First-principles data

According to TM, Cs<sub>2</sub>ZnCl<sub>3</sub>F<sub>2</sub> [Amm2] has an electronic DOS in a window of about ±0.4 eV centered on the Fermi energy of 1.106 states/eV per atom.
According to DFT (PBEsol), Ca<sub>3</sub>ScAu<sub>4</sub> intermetallic [P4/mmm] has a V/N of 22 Å^3/atom.